[r2SCAN+rVV10] monoclinic Pb2As3O6Br (No. 11), Si_As center (site 1 of 3), 1 out of 12: net spin magnetic moment per cell = 1 μB
[HSE06] orthorhombic perovskite SrHfO3 (No. 62), K_Sr center, 1 out of 8: net spin magnetic moment per cell = 1 μB, maximum site-projected spin moment = 0.103 μB